Computed values

Compound  System  Functional  Remark  Quadrupole coupling C_Q of ⁷¹Ga [MHz]  Field-gradient asymmetry η
low-density amorphous InGaZnO₄ (5.53 g/cm³)  Ga atom (bonded to 5 O; to 4 O without the defect; 2.38 Å from the defect) at interstitial H (charge -1; as a hydroxyl; nearest metals Ga at 2.4 Å, In at 2.8 Å, In at 2.8 Å, Ga at 2.9 Å and Zn at 2.9 Å)  r2SCAN  such values missed their lab check; a learned potential made the glass; it may ionize in a larger cell; metals trap two of the electrons, and in HSE06 such forms are almost never as stable as charge +1; includes a lasting rearrangement of the glass  21.1  0.15